crystal	symmetry	system	method	remark	result	expt.
Sr$_{2}$AlNbO$_{6}$ (strontium aluminum niobate)	Fm$\bar{3}$m, no. 225	phosphorus incorporated on the oxygen sublattice (P$_\text{O}$), site fraction 1/24	r²SCAN	-	net spin magnetisation per cell 1 Bohr magnetons; highest spin magnetic moment among all atomic sites 0.358 Bohr magnetons	-
LaAu4	I4/mmm	-	r2SCAN+SOC	-	computed bandgap energy 0.00 eV	-
In$_{2}$S$_{3}$ (indium sulphide)	P1, no. 1	antimony incorporated on the sulfur sublattice (Sb$_\text{S}$) (site 2 of 3), site fraction 1/21	r2SCAN+D3(BJ)	-	net spin magnetisation per cell 1 Bohr magnetons; highest spin magnetic moment among all atomic sites 0.244 Bohr magnetons	-
(110) m-hafnium dioxide surface	-	3.6 Å thick	DFT-LDA	-	conduction band minimum below the vacuum level 3.03 eV	HfO2 (phase not stated): electron affinity 2.5 eV
MgIn$_{2}$HfO$_{6}$	R3, no. 146	neutral vacant indium site (Va$_\text{In}$) (site 1 of 2), supercell of 40 atoms	r²SCAN	-	average outward relaxation of the first-neighbor shell around the defect 0.193 Å; maximum host-atom displacement 0.257 Å	-
SnGe$_{2}$SiO$_{8}$	P2/m, no. 10	neutral vacant germanium site (Va$_\text{Ge}$), supercell of 48 atoms	r²SCAN	-	average outward relaxation of the first-neighbor shell around the defect 0.091 Å; maximum host-atom displacement 0.136 Å	-
GaAl3PSb3	Amm2	Se substituting for P, 25% Se	HSE	-	computed widest band gap in the vicinity of the Fermi level 0.613 eV; computed occupied-unoccupied gap 0.000 eV	-
pyrite-type lead(IV) oxide	-	iridium incorporated on the lead sublattice (Ir$_\text{Pb}$), site fraction 1/8	GGA-PBEsol	-	energy of substitution 0.17 eV	-
Ta$_{4}$NbW$_{11}$	P$\bar{4}$m2, no. 115	-	r2SCAN+SOC	-	density of states within about 0.4 eV of the Fermi energy 0.454 states/eV per atom	-
KBiS$_{2}$ (potassium bismuth sulfide)	P$\bar{3}$m1, no. 164	-	HSE	-	lattice parameter a 4.088 Å; lattice constant c 7.613 Å; theoretical density 4.705 g/cc; average nearest-neighbor distance ⟨d$_{NN}$⟩ 2.942 Å; min. internuclear distance 2.842 Å	-
KTeOF3	P21	neutral F vacancy (site 1 of 3), 24-atom cell	HSE	doubtful	highest spin magnetic moment among all atomic sites 0.121 Bohr magnetons	-
(010) Sc$_{3}$P surface	Pnma, no. 62	8.3 Å thick	HSE	-	computed bandgap energy 0.00 eV	-
(11$\bar{2}$0) LaNiCu$_{2}$ surface	R3m, no. 160	4.1 Å thick	r²SCAN	-	electron work function 3.51 eV	-
Si$_{6}$CGe$_{5}$	Pm, no. 6	tin incorporated on the germanium sublattice (Sn$_\text{Ge}$) (site 2 of 5), site fraction 1/20	vdW-DF2	-	density of states within about 0.4 eV of the Fermi energy 0.073 states/eV per atom	-
MgGa$_{3}$	Pm$\bar{3}$m, no. 221	-	vdW-DF-cx	doubtful	density of states within about 0.4 eV of the Fermi energy 0.430 states/eV per atom	-
BaSr$_{3}$O$_{4}$	Pm$\bar{3}$m, no. 221	phosphorus incorporated on the oxygen sublattice (P$_\text{O}$) (next to 6 Sr), site fraction 1/16	GGA-PBEsol	-	energy of substitution 5.69 eV	-
Mg$_{7}$TiH$_{16}$	Fm$\bar{3}$m, no. 225	neutral titanium on the magnesium site (Ti$_\text{Mg}$) (site 2 of 2), supercell of 24 atoms	TPSS	-	density of states within about 0.4 eV of the Fermi energy 0.129 states/eV per atom; net spin magnetisation per cell 2.149 Bohr magnetons; highest spin magnetic moment among all atomic sites 0.716 Bohr magnetons	-
BaSr$_{2}$Te$_{3}$	C2/c, no. 15	-	r²SCAN	-	formation energy -2.06 eV atom⁻¹	-
monoclinic Zn3AsBr2I	Pm, monoclinic	v_{Zn}⁰ (next to 1 As and 3 Br), supercell of 28 atoms	GGA-PBEsol	doubtful: the moment doesn't fit the electron count, so bands are partly filled on this k-mesh	computed widest band gap in the vicinity of the Fermi level 1.078 eV; computed occupied-unoccupied gap 0.000 eV	-
Cd2HgZn2S5	Cm	-	DFT-LDA	-	m$_{h}$* (harmonic average over directions) 0.218 m_e	-
(001) Nb$_{4}$CrN$_{5}$ surface	I4/m, no. 87	6.5 Å thick	GGA-PBEsol	-	density of states within about 0.2 eV of the Fermi energy 0.417 states/eV per atom; spin polarization near the Fermi level -9.07 %; highest spin magnetic moment among all atomic sites 2.494 Bohr magnetons	-
MgZr$_{3}$C$_{2}$	P6$_{3}$/mmc, no. 194	boron incorporated on the carbon sublattice (B$_\text{C}$), site fraction 1/12	GGA-PBEsol	-	energy of substitution 1.08 eV	-
(100) LaNi$_{2}$BiAs surface	P4/nmm, no. 129	4.4 Å thick	r²SCAN	-	average nearest-neighbor distance ⟨d$_{NN}$⟩ 2.547 Å; film thickness (nucleus to nucleus) 2.956 Å; min. internuclear distance 2.416 Å	-
(110) SrCuTaS$_{4}$ surface	P2$_{1}$/m, no. 11	9.2 Å thick	MGGAC	-	computed E$_{g}$^dir 1.113 eV	-